We ran r2SCAN+rVV10 shifted to the HSE06 gap on NiGa2S4 [P-3m1] and found that its calculated onset–gap separation (E_onset − E_gap) is 0.54 eV, its photon energy at which the direct absorption coefficient reaches 10 μm⁻¹ is 2.96 eV, its optical absorption coefficient for vertical transitions at a wavelength of 589 nm is 0.029 per μm and its ideal PCE at 0.5 μm absorber thickness (direct transitions only) is 9.5 %.